Calculations on the (0001) surface plane of strontium digallide (SrGa₂) (P6/mmm) with r2SCAN+rVV10 yield a surface energy γ of 1.20 J/m2.
With r2SCAN+rVV10, we obtain for the (001) surface plane of Ba₃Ta₂O₇ (barium tantalum oxide) (I4/mmm) a surface energy γ of 0.59 J/m2.
With r2SCAN+rVV10, we obtain for the (210) surface plane of Y₃AlC (yttrium aluminum carbide) (Pm3̄m) a surface energy γ of 1.70 J/m2.
Calculations on an ordered Hf₀.₅Zr₀.₅Tc(331) slab (Fm3̄m) with r2SCAN+rVV10 yield a surface energy γ of 2.90 J/m2.
With r2SCAN+rVV10, we obtain for the (100) surface of Pb4Sn11WTe16 (I4/mmm) a surface energy γ of 0.36 J/m2.
With r²SCAN, we obtain for the (20-21) surface of Ga4SnC4 (P63mc) (remark: may be polar) a surface energy γ of 1.46 J/m2.
Calculations on an intermetallic Ti₂CuGa(111) slab (P4/mmm) with GGA-PBEsol yield a surface energy γ of 1.90 J/m2.
With r²SCAN, we obtain for the (100) surface of Mg2ZrCu (I4/mmm) a surface energy γ of 1.40 J/m2.
Calculations on the (321) surface of Fe7Ir (Im-3m) with r²SCAN yield a surface energy γ of 2.67 J/m2.
With r²SCAN, we obtain for the (102) surface plane of CaZn₇Sn₈As₁₆ (calcium zinc tin arsenide) (I4̄) a surface energy γ of 0.65 J/m2.
With r²SCAN, we obtain for the (111̄) surface plane of YAM (YAM) a surface energy γ of 1.38 J/m2.
With r²SCAN, we obtain for an intermetallic Ti₆TaRe₂(001) slab (I4/mmm) a surface energy γ of 1.61 J/m2.